Calculated properties

## WCl5 adsorbate on a bare silicon (100) substrate, p(2×2) buckled-dimer surface, coverage 0.85 per nm², reacted: split into WCl3 (on Si) and 2 × Cl (on Si), 2 W-Cl bonds opened
RPBE-D3//r²SCAN+rVV10 results
remark: the same calculation in r2SCAN+rVV10 missed its lab check; other products may be lower
energy change on reactive adsorption of the gas-phase molecule (negative if exothermic): -3.86 eV

## SiHCl3 adsorbed on bare anatase TiO2(101), coverage 0.86 per nm², reacted: split into SiHCl2 (on O and Ti) and Cl (on Ti), 1 Si-Cl bond opened
r²SCAN+rVV10 results
remark: not checked against measurements; other products may be lower
energy change on reactive adsorption of the gas-phase molecule (negative if exothermic): -1.78 eV

## HCl adsorbed on fluorinated wurtzite ZnO(0001), with 5.6 bridging F per nm², coverage 0.92 per nm², reacted: split into Cl (on Zn) and H (on O), 1 Cl-H bond opened
ωB97M-V//r²SCAN+rVV10 results
remark: not checked against measurements; the slab has an unscreened polarization field
energy change on reactive adsorption of the gas-phase molecule (negative if exothermic): -1.44 eV

## H2S on the clean SrO-terminated tetragonal SrTiO3(001) surface, coverage 0.83 per nm², reacted: split into SH (on Sr) and H (on O), 1 S-H bond opened
HSE06-D3//r²SCAN+rVV10 results
remark: not checked against measurements; the real surface's reconstruction is left out; other products may be lower
energy change on reactive adsorption of the gas-phase molecule (negative if exothermic): -2.15 eV

## Sn(NMe2)4 adsorbed on bare CoSi2(111), ending in a Si-Co-Si trilayer, coverage 0.91 per nm², reacted: split into SnC6H18N3 (on Co and Si) and C2H6N (on Si), 1 Sn-N bond opened
r²SCAN+rVV10 results
remark: not checked against measurements; other products may be lower
energy change on reactive adsorption of the gas-phase molecule (negative if exothermic): -4.80 eV

## HCl adsorbate on a bare germanium (100) substrate, p(2×2) buckled-dimer surface, coverage 0.78 per nm², reacted: split into Cl (on Ge) and H (on Ge), 1 Cl-H bond opened
r²SCAN+rVV10 results
remark: this method missed its lab check; other products may be lower
energy change on reactive adsorption of the gas-phase molecule (negative if exothermic): -1.96 eV

## XeF2 on θ = 0.5 ML O (threefold hollows, 2×1) on W(110), coverage 0.88 per nm², reacted: split into Xe (unbound) and 2 × F (on W), 2 Xe-F bonds opened
r²SCAN+rVV10 results
remark: not checked against measurements
energy change on reactive adsorption of the gas-phase molecule (negative if exothermic): -6.92 eV

## B2H6* on hexagonal La2O3(0001) hydroxylated to 10.0 OH per nm², coverage 0.83 per nm², reacted: 1 of its B on 1 O, 1 of its H on 1 La, rearranged, and in the adsorbate 1 B-H bond opened, and in the surface 1 O-H bond opened and 1 O-H bond formed
HSE06-D3//r²SCAN+rVV10 results
remark: not checked against measurements; one of several forms of this termination; the surface is metastable, as it has a lower form; other products may be lower
energy change on reactive adsorption of the gas-phase molecule (negative if exothermic): -1.88 eV

## SiCl4 on the pristine bixbyite Y2O3 (111) surface, coverage 0.52 per nm², reacted: split into SiCl3 (on O) and Cl (on Y), 1 Si-Cl bond opened
HSE06-D3//r²SCAN+rVV10 results
remark: not checked against measurements; other products may be lower
energy change on reactive adsorption of the gas-phase molecule (negative if exothermic): -4.34 eV

## HCl on GaN(0001), top Ga atoms three-quarters OH-terminated and one-quarter H2O-terminated, coverage 0.95 per nm², reacted: split into Cl (unbound) and H (on O), 1 Cl-H bond opened
HSE06-D3//r²SCAN+rVV10 results
remark: not checked against measurements; the slab has an unscreened polarization field; the surface is metastable, as it has a lower form; other products may be lower
energy change on reactive adsorption of the gas-phase molecule (negative if exothermic): -1.02 eV

## NbCl5 adsorbed on the bare (111) facet of Rh, coverage 1.01 per nm², reacted: split into NbCl4 (on Rh) and Cl (on Rh), 1 Nb-Cl bond opened
vdW-DF2 results
remark: the same calculation in r2SCAN+rVV10 missed its lab check; other products may be lower
energy change on reactive adsorption of the gas-phase molecule (negative if exothermic): -2.43 eV

## atomic O adsorbed on diamond(100)-(2×1), with one H on each dimer atom, coverage 0.99 per nm², reacted: OH (with H from the surface, on C)
ωB97M-V//r²SCAN+rVV10 results
remark: not checked against measurements
energy change on reactive adsorption of the gas-phase molecule (negative if exothermic): -4.53 eV
reactive adsorption energy (against half a free O2 molecule): -1.86 eV

## CF3COOH on H-terminated Si0.5Ge0.5(100)-(2×1), with one H per dimer atom, coverage 0.82 per nm², reacted: C2H2O2F3 (with H from the surface, on Si)
r²SCAN+rVV10 results
remark: not checked against measurements; one random arrangement of the alloy; other products may be lower
energy change on reactive adsorption of the gas-phase molecule (negative if exothermic): -1.54 eV

## HCl adsorbed on the bare (110) facet of Nb, coverage 0.81 per nm², reacted: split into Cl (on Nb) and H (on Nb), 1 Cl-H bond opened
vdW-DF2 results
remark: the same calculation in r2SCAN+rVV10 missed its lab check; other products may be lower
energy change on reactive adsorption of the gas-phase molecule (negative if exothermic): -3.17 eV

## WCl6 adsorbed on hydroxylated monoclinic ZrO2(-111), with 4.5 bridging OH per nm², coverage 0.75 per nm², reacted: split into WCl5 (on O and Zr) and Cl (on Zr), 1 W-Cl bond opened
r²SCAN+rVV10 results
remark: not checked against measurements; other products may be lower
energy change on reactive adsorption of the gas-phase molecule (negative if exothermic): -3.50 eV

## HBr adsorbed on amorphous HfO2 with 6.7 F per nm², coverage 0.84 per nm², reacted: split into Br (on Hf) and H (on O), 1 Br-H bond opened
RPBE-D3//r²SCAN+rVV10 results
remark: not checked against measurements; one small patch, and a learned potential made the glass; the surface is metastable, as it has a lower form; other products may be lower
energy change on reactive adsorption of the gas-phase molecule (negative if exothermic): -1.23 eV

## O2 adsorbed on the bare (0001) facet of Ti, coverage 0.84 per nm², reacted: split into 2 × O (on Ti), 1 O-O bond opened
RPBE results
remark: the same calculation in r2SCAN+rVV10 missed its lab check; the slab's magnetism is unchecked
energy change on reactive adsorption of the gas-phase molecule (negative if exothermic): -11.01 eV

## XeF2 adsorbed on a free monolayer of MoS2, with one top S in 16 missing, coverage 0.72 per nm², reacted: split into Xe (unbound), F (on S) and F (on Mo), 2 Xe-F bonds opened
rev-vdW-DF2//r²SCAN+rVV10 results
remark: not checked against measurements; other products may be lower
energy change on reactive adsorption of the gas-phase molecule (negative if exothermic): -3.25 eV

## atomic O adsorbed on α-cristobalite SiO2(101) with 4.9 Cl per nm², coverage 0.61 per nm², reacted: OCl (with Cl from the surface, on Si)
RPBE-D3//r²SCAN+rVV10 results
remark: not checked against measurements; other products may be lower
energy change on reactive adsorption of the gas-phase molecule (negative if exothermic): -2.63 eV

## GaCl3 adsorbate on non-crystalline InGaZnO4 with an areal density of 6.9 OH groups per nm², coverage 0.86 per nm², reacted: split into GaCl2 (on O) and Cl (on Zn), 1 Ga-Cl bond opened
RPBE-D3//r²SCAN+rVV10 results
remark: not checked against measurements; one small patch, and a learned potential made the glass; counts from the monomer, though the vapour can be largely dimers; the surface is metastable, as it has a lower form; other products may be lower
energy change on reactive adsorption of the gas-phase molecule (negative if exothermic): -2.06 eV

## hexafluorobutadiene adsorbed on bare cubic TaN(100), distorted, coverage 0.65 per nm², reacted: split into C4F2 (on N and Ta) and 4 × F (on Ta), 4 C-F bonds opened
r²SCAN+rVV10 results
remark: this method missed its lab check; the thin slab distorts; the surface is metastable, as it has a lower form; other products may be lower
energy change on reactive adsorption of the gas-phase molecule (negative if exothermic): -9.82 eV

## SiH4 on the clean rutile SnO2(110) surface, coverage 0.78 per nm², reacted: split into SiH3 (on O) and H (on O), 1 Si-H bond opened
rev-vdW-DF2//r²SCAN+rVV10 results
remark: not checked against measurements; electrons probably enter the slab's conduction band, so it's sensitive to the cell and method; depends on the slab's thickness; other products may be lower
energy change on reactive adsorption of the gas-phase molecule (negative if exothermic): -3.31 eV

## hexafluorobutadiene adsorbed on AlN(0001), with NH2 on three in four of the top Al atoms and NH3 on the rest, coverage 1.00 per nm², reacted: split into C4HF5 (with H from the surface, on N) and F (unbound), 1 C-F bond opened
HSE06-D3//r²SCAN+rVV10 results
remark: not checked against measurements; the slab has an unscreened polarization field; other products may be lower
energy change on reactive adsorption of the gas-phase molecule (negative if exothermic): -2.31 eV

## CF2/H:4H-SiC(0001), with each top-layer Si bonded to a single H, coverage 1.02 per nm², reacted: CHF2 (with H from the surface, on Si)
HSE06-D3//r²SCAN+rVV10 results
remark: not checked against measurements; other products may be lower
energy change on reactive adsorption of the gas-phase molecule (negative if exothermic): -2.53 eV

## MoF6 adsorbed on bare α-Al2O3(0001), coverage 0.73 per nm², reacted: split into MoF4 (on Al and O) and 2 × F (on Al), 2 Mo-F bonds opened
HSE06-D3//r²SCAN+rVV10 results
remark: not checked against measurements; other products may be lower
energy change on reactive adsorption of the gas-phase molecule (negative if exothermic): -3.86 eV

## H2O2 adsorbed on the bare (111) facet of Ir, coverage 0.98 per nm², reacted: split into OH2 (on Ir) and O (on Ir), 1 O-O and 1 O-H bonds opened and 1 O-H bond formed
r²SCAN+rVV10 results
remark: this method missed its lab check; other products may be lower
energy change on reactive adsorption of the gas-phase molecule (negative if exothermic): -3.60 eV

## MeCHO adsorbed on bare Ru(0001), coverage 0.99 per nm², reacted: split into C2H3O (on Ru) and H (on Ru), 1 C-H bond opened
rev-vdW-DF2 results
remark: the same calculation in r2SCAN+rVV10 missed its lab check; other products may be lower
energy change on reactive adsorption of the gas-phase molecule (negative if exothermic): -1.65 eV

## SiMe3Cl adsorbed on bare bixbyite In2O3(111), coverage 0.56 per nm², reacted: split into SiC3H9 (on O) and Cl (on In), 1 Si-Cl bond opened
r²SCAN+rVV10 results
remark: not checked against measurements; other products may be lower
energy change on reactive adsorption of the gas-phase molecule (negative if exothermic): -2.99 eV

## Cl2 adsorbate on TiN(111) with a mixed O/O-H termination (2:1) that completely fills the next-layer N sites, coverage 1.08 per nm², reacted: split into 2 × Cl (on Ti), 1 Cl-Cl bond opened
r²SCAN+rVV10 results
remark: not checked against measurements; an idealized termination; other products may be lower
energy change on reactive adsorption of the gas-phase molecule (negative if exothermic): -3.96 eV

## H2O2 adsorbed on bare Cu(111), coverage 1.14 per nm², reacted: split into 2 × OH (on Cu), 1 O-O bond opened
rev-vdW-DF2 results
remark: the same calculation in r2SCAN+rVV10 missed its lab check; other products may be lower
energy change on reactive adsorption of the gas-phase molecule (negative if exothermic): -3.50 eV

## HfCl4 adsorbed on zinc-blende ZnS(110), with one H2S for each top Zn, a third of them split into SH and H, coverage 0.82 per nm², reacted: HfSH2Cl4 (with H2S from the surface, on S and Zn)
r²SCAN+rVV10 results
remark: not checked against measurements; other products may be lower
energy change on reactive adsorption of the gas-phase molecule (negative if exothermic): -1.22 eV

## Mo(C6H6)2 adsorbed on the clean α-MoO3(010) surface, coverage 0.77 per nm², reacted: split into MoC6H6 (on O) and C6H6 (unbound), 6 Mo-C bonds opened
HSE06-D3//r²SCAN+rVV10 results
remark: not checked against measurements; electrons probably enter the slab's conduction band, so it's sensitive to the cell and method; other products may be lower
energy change on reactive adsorption of the gas-phase molecule (negative if exothermic): -2.08 eV